Compound & Space group & Functional & Result \\
\hline
Ni2As & Fm-3m, #225 & MACE-MPA-0 (machine-learned potential) & G_H 34.99 GPa; Young's modulus (Voigt–Reuss–Hill average) 97.53 GPa; elastic constant C11 175.8 GPa; elastic constant C12 141.7 GPa; elastic constant C44 56.28 GPa; VRH Poisson's ratio 0.394 \\
MgLaZn2In & I-4m2, #119 & PET-OMat-S (machine-learned potential) & G_H 26.27 GPa; Young's modulus (Voigt–Reuss–Hill average) 67.87 GPa; elastic constant C11 72.59 GPa; elastic constant C12 46.67 GPa; elastic constant C13 42.45 GPa; elastic constant C33 80.10 GPa \\
Y2CuAl & P4/mmm, #123 & PET-OMAD-S (machine-learned potential) & G_H 34.10 GPa; Young's modulus (Voigt–Reuss–Hill average) 86.98 GPa; elastic constant C11 94.98 GPa; elastic constant C12 45.26 GPa; elastic constant C13 52.39 GPa; elastic constant C33 91.11 GPa \\
TaTiGeSi3 & C2, #5 & PET-OMat-S (machine-learned potential) & G_H 107.6 GPa; Young's modulus (Voigt–Reuss–Hill average) 261.4 GPa; VRH Poisson's ratio 0.214; polycrystalline longitudinal elastic wave velocity v_l 6.431 km s⁻¹; polycrystalline transverse sound velocity 3.878 km s⁻¹; elastic Debye temperature θ_D 518.6 K \\
Zr3C2 & P-3m1, #164 & PET-MAD-S 1.6 (machine-learned potential) & G_H 74.09 GPa; Young's modulus (Voigt–Reuss–Hill average) 183.9 GPa; elastic constant C11 288.2 GPa; elastic constant C12 72.97 GPa; elastic constant C13 47.26 GPa; elastic constant C33 185.8 GPa \\
Ge3TiO8 & P2/m & DFT (r2SCAN) & G_H 141.6 GPa; Young's modulus (Voigt–Reuss–Hill average) 356.5 GPa; VRH Poisson's ratio 0.259; polycrystalline longitudinal elastic wave velocity v_l 8.775 km s⁻¹; polycrystalline transverse sound velocity 5.003 km s⁻¹ \\
Ba3As2P & P-62m & PET-OMAD-S+D3(BJ) (machine-learned potential) & G_H 18.00 GPa; Young's modulus (Voigt–Reuss–Hill average) 46.81 GPa; elastic constant C11 58.23 GPa; elastic constant C12 31.06 GPa; elastic constant C13 29.50 GPa; elastic constant C33 55.09 GPa \\
ZnAt2 & P-3m1, #164 & PET-MAD-S 1.6+D3(BJ) (machine-learned potential) & G_H 11.06 GPa; Young's modulus (Voigt–Reuss–Hill average) 28.82 GPa; elastic constant C11 50.32 GPa; elastic constant C12 24.77 GPa; elastic constant C13 11.03 GPa; elastic constant C33 33.91 GPa \\
Ba2MgMoO6 & Fm-3m & DFT-PBEsol & G_H 81.53 GPa; Young's modulus (Voigt–Reuss–Hill average) 203.7 GPa; elastic constant C11 224.9 GPa; elastic constant C12 90.44 GPa; elastic constant C44 92.75 GPa \\
In5AsSb4 & I-4m2 & DFT (r2SCAN) & G_H 23.05 GPa; Young's modulus (Voigt–Reuss–Hill average) 59.16 GPa; elastic constant C11 80.88 GPa; elastic constant C12 20.87 GPa; elastic constant C13 35.18 GPa; elastic constant C33 65.15 GPa \\
CaOsRuO6 & P312, #149 & MACE-MPA-0 (machine-learned potential) & G_H 30.27 GPa; Young's modulus (Voigt–Reuss–Hill average) 79.49 GPa; elastic constant C11 162.0 GPa; elastic constant C12 77.82 GPa; elastic constant C13 45.98 GPa; elastic constant C33 64.46 GPa \\
YTiPt4Al2 & P-6m2, #187 & PET-OMat-S (machine-learned potential) & G_H 43.28 GPa; Young's modulus (Voigt–Reuss–Hill average) 118.0 GPa; elastic constant C11 230.5 GPa; elastic constant C12 123.5 GPa; elastic constant C13 92.34 GPa; elastic constant C33 221.2 GPa \\
ZrPt6Al & P4/mmm, #123 & EAM (force field) & G_H 29.26 GPa; Young's modulus (Voigt–Reuss–Hill average) 83.41 GPa; elastic constant C11 209.8 GPa; elastic constant C12 176.6 GPa; elastic constant C13 171.4 GPa; elastic constant C33 219.8 GPa \\
GaBP2 & R3m, #160 & MACE-MPA-0 (machine-learned potential) & G_H 46.08 GPa; Young's modulus (Voigt–Reuss–Hill average) 119.1 GPa; elastic constant C11 143.6 GPa; elastic constant C12 54.45 GPa; elastic constant C13 64.03 GPa; elastic constant C33 228.7 GPa \\
BAl3P3As & P3m1, #156 & SevenNet-l3i5 (machine-learned potential) & G_H 19.05 GPa; Young's modulus (Voigt–Reuss–Hill average) 52.94 GPa; elastic constant C11 95.98 GPa; elastic constant C12 76.30 GPa; elastic constant C13 47.75 GPa; elastic constant C33 195.4 GPa \\
ZrPd3Au2 & Cmmm, #65 & EAM (force field) & G_H 26.72 GPa; Young's modulus (Voigt–Reuss–Hill average) 75.51 GPa; VRH Poisson's ratio 0.413; polycrystalline longitudinal elastic wave velocity v_l 3.725 km s⁻¹; polycrystalline transverse sound velocity 1.434 km s⁻¹; elastic Debye temperature θ_D 187.8 K \\